DFT results

formula; system; method; remark; result
gaseous BHEt; name: ethylhydridoboron; PBE0-D3(BJ)//ωB97X-D3(BJ); -; IE_ad 6.93 eV
gaseous cod; name: 1,5-cyclooctadiene; r2SCAN-D4//ωB97X-D3(BJ); -; IE_ad 8.24 eV
gaseous AsClBr2; name: dibromochloroarsine; ωB97M-V//ωB97X-D3(BJ); not checked against measurements; "IE_ad 9.94 eV; EA_vert 0.49 eV; EA_ad 1.98 eV; negative-ion vertical detachment energy 4.01 eV"
gaseous AlH2(NHtBu); name: (tert-butylamido)dihydridoaluminium; ωB97M-V//ωB97X-D3(BJ); not checked against measurements; IE_ad 8.33 eV
gaseous GaFCl2; name: dichlorofluorogallium; PBE0-D3(BJ)//ωB97X-D3(BJ); not checked against measurements; "IE_ad 11.52 eV; EA_vert 0.59 eV; EA_ad 1.91 eV; negative-ion vertical detachment energy 3.23 eV"
gaseous Mn(OH)2; name: dihydroxomanganese; B2GP-PLYP-D3(BJ)//ωB97X-D3(BJ); not checked against measurements; IE_ad 9.44 eV
gaseous SiH3SiH2SiH2; -; ωB97M-V//ωB97X-D3(BJ); not checked against measurements; IE_ad 6.75 eV
gaseous PF3; name: phosphorus trifluoride; CCSD(T)//ωB97X-D3(BJ); not checked against measurements; IE_ad 11.34 eV